Simulation summary

- WCl₅ adsorbate on the silicon-terminated (112) face of tetragonal-phase WSi₂: rev-vdW-DF2 shortest W–Si bond length between adsorbate and surface 2.46 angstrom, shortest adsorbate-surface W-W bond length 3.22 angstrom, shortest Cl–Si bond length between adsorbate and surface 2.19 angstrom, max. W-Cl bond length (adsorbate) 2.67 angstrom